Simulation summary

Li2ZnCr2O8 (P-4) by PBE → magnetic moment 0.0 μB per atom